reaction C6F12O(g) + e⁻ → CF3CFC(O)CF(CF3)2(g) + F⁻(g), parent molecule: perfluoro(2-methyl-3-pentanone) by PBE0-D3(BJ)//ωB97X-D3(BJ) (remark: not checked against measurements) => thermodynamic energy threshold E_thr at 0 K 1.08 eV
initially adsorbate-free β-Ga2O3(010) surface in a rearranged configuration, carrying adsorbed H at 10.2/nm², reaction 1/2 H2(g) → H(surface), 1.37 nm² slab cell by RPBE//r²SCAN+rVV10 (remark: not checked against measurements; a rebuilt layer, which a real surface needn't reach) => cumulative average reaction energy up to this coverage, starting from zero -0.30 eV, mean energy of reaction for raising the coverage from 7.3 per nm² to this value -0.18 eV
cubic palladium (Fm-3m), (111) coherent twin boundary, εzz = +3% (z ∥ plane normal), enthalpy at the corresponding fixed σzz by RPBE on r²SCAN geometries (remark: not checked against measurements) => fault energy per unit area 45.7 mJ/m²
dipolar dissociation (DD) channel e⁻ + RuO2Br2 → O⁻ + [RuOBr2]⁺ + e⁻ (gas phase) by ωB97M-V//ωB97X-D3(BJ) (remark: not checked against measurements; unsure, as CCSD(T) disagrees) => thermodynamic energy threshold E_thr at 0 K 11.67 eV
monoclinic hafnium(IV) oxide, Ru_Hf defect, overall spin moment 0 μB when the defect charge is -2, 1 μB when it is -3 by HSE06 (remark: a lower electronic state was found; one charge is never the lowest (negative U); one vibration describes it poorly; from an extrapolated curve; such values missed their lab check) => S (q = -3, from the q = -2 geometry) 91
trisilylamine adsorbed on bare Ir(111), coverage 0.98 per nm², reacted: split into Si3NH3 (on Ir) and 6 × H (on Ir), 6 Si-H bonds opened by r²SCAN+rVV10 => shortest adsorbate–surface Si–Ir distance 2.31 Å, shortest adsorbate–surface N–Ir distance 2.20 Å, shortest adsorbate–surface H–Ir distance 1.59 Å
gas-phase dissociative ionization e⁻ + InH2(OSiMe3) → InH(OSiMe3)⁺ + H + 2 e⁻ by PBE0-D3(BJ)//ωB97X-D3(BJ) (remark: not checked against measurements) => thermodynamic energy threshold E_thr at 0 K 9.53 eV
NiF2(110), top Ni atom (originally bonded to 5 F) carrying 1 acac (the surface has 1 F fewer), 1.20 nm² cell by r²SCAN+rVV10 => Bader partial charge on the nickel atom 1.48 e, total ligand charge from Bader analysis -0.63 e, outward atomic displacement of Ni 0.10 Å, shortest nickel–surface bond length 2.02 Å, remaining surface coordination of the Ni atom, ligands excluded 5